Simulation summary

1. Mo(C2H4)F5/Mo(110): optB88-vdW//rev-vdW-DF2 (remark: the same calculation in rev-vdW-DF2 missed its lab check; some starts fell apart, so it may be short-lived) E_form using solid Mo and CH4, HF and H2 gases as references -3.12 eV
2. elementary step RuCl4* + * → RuCl3* + Cl* on RuAl(100) with Al termination: r2SCAN+rVV10//rev-vdW-DF2 (remark: the same calculation in rev-vdW-DF2 missed its lab check; may be bound too weakly, as this method favours another spin) activation barrier relative to the adsorbed reactant 0.57 eV, apparent activation barrier, referenced to the gas-phase reactant -6.47 eV
3. beryllium–chlorine neutral-atom pair in isolation, lowest-energy spin-unrestricted solution found: scalar-relativistic r2SCAN ⟨S²⟩ at 0.7 Å 0.75, ⟨S²⟩ at 0.8 Å 0.75, ⟨S²⟩ at 0.9 Å 0.75, ⟨S²⟩ at 1 Å 0.75, ⟨S²⟩ at 1.1 Å 0.75, ⟨S²⟩ at 1.2 Å 0.75
4. gas-phase ligand exchange between InF3 and AlCl3 to form InClF2 and AlCl2F: ωB97X-D3(BJ) length of the new indium–chlorine bond in the first reaction product 2.27 Å, MBO of the newly formed In–Cl bond in product 1 1.09, net atomic charge of In in the first product by Hirshfeld partitioning 0.87 e, length of the new aluminum–fluorine bond in the second reaction product 1.64 Å, Mayer's bond order for the new aluminum-fluorine bond in the second-listed product 1.15, q_Hirshfeld(Al) in product 2 0.64 e
5. gaseous BMe(OMe), name: methoxo(methyl)boron: ωB97X-D3(BJ) ZPVE 2.226 eV
6. O diffusion along the (10-12)[1-210] symmetric tilt grain boundary in hcp Ru: DFT-r2SCAN (remark: this method missed its lab check) E_segr vs the solute in its ground-state site in bulk Ru (<0 = bound) -1.27 eV
7. monoclinic Al7N8Sc [Cm, No. 8], Re(Sc) center, chemically ordered alloy: r2SCAN with HSE06 band edges (remark: the carriers may be the host's own; a charge may not be stable) upper limit of the stable charge-state range 4 e
8. cubic titanium mononitride (TiN) [Fm-3m, No. 225], silver diffusing by the vacancy mechanism, on the Ti sublattice, in a pair with one Ti vacancy: optB86b-vdW on r2SCAN geometries (remark: not checked against measurements; activation energies built on it missed their lab check) activation energy for migration in three dimensions 3.35 eV, peak energy of the highest impurity–vacancy exchange step, measured from the most strongly bound impurity–vacancy pair 0.54 eV
9. SiCl3N(C(CH3)(NCH(CH3)2))(CH(CH3)2) adsorbed at the CoSi2(110) facet with mixed cobalt and silicon termination: optB88-vdW//rev-vdW-DF2 (remark: the same calculation in rev-vdW-DF2 missed its lab check on binding energies; a lower, chelated state may have been missed) ΔG_ads (harmonic approximation, 200 °C, 10 Pa) 0.70 eV, ΔG_ads (harmonic approximation, 300 °C, 10 Pa) 0.99 eV, ΔG_ads (harmonic approximation, 400 °C, 10 Pa) 1.28 eV
10. regular Si-Si bond near the SiO2/strained-Si0.5Ge0.5(001) interface (lattice-matched in plane to Si), 1.4 Å into the Si0.5Ge0.5 from interface 1, at a site bonded to 1 Ge + 1 O + 2 Si: HISS (remark: one site in one model; one charge is only metastable; the same calculation in HSE06 missed its lab check) trap energy E_T − E_V for the +2/0 transition, with respect to the Si0.5Ge0.5 valence band -0.99 eV, trap energy E_T − E_V for the 0/-1 transition, with respect to the Si0.5Ge0.5 valence band 1.13 eV
11. barium–platinum neutral-atom pair in isolation, energy: CM frame, scattering: classical, potential: repulsive part, state: lowest found: scalar-relativistic CCSD(T) (remark: not checked against measurements) momentum-transfer cross section at 100 eV 5.65 Å², momentum-transfer cross section at 300 eV 3.84 Å²
12. a single Cu adatom on Zr(0001): DFT-PBEsol closest Zr separation at the energetically most favourable adsorption site 2.66 Å, Δz from the clean surface's topmost atom, at the most stable binding site 1.86 Å, abs(m_s) of the adatom from Hirshfeld partitioning, lowest-energy adsorption site 0.00 μB, E(hcp) − E(fcc) 0.034 eV